The (10-10) surface of VCu2 in P6/mmm (14.3 Å film) was studied in optB86b-vdW, where its work function equals 5.22 eV.